Computed values

Within HSE06, the nitrogen-on-oxygen substitutional defect in amorphous indium-gallium-zinc oxide (In:Ga:Zn molar ratio of 2:2:1) (first shell of the O site before the defect is introduced: Ga at 1.79 Å, In at 2.10 and 2.12 Å) (remark: a learned potential made the glass; not checked against measurements, and a related check on crystals missed; one site in one model) is found to have a transition level above valence band (+1/-1) of 1.62 eV. MoHCp adsorbed on Mo(321) was studied in rev-vdW-DF2 (remark: this method missed its lab check), where its formation energy (against Mo(s), CH4(g) and H2(g)) equals 3.08 eV.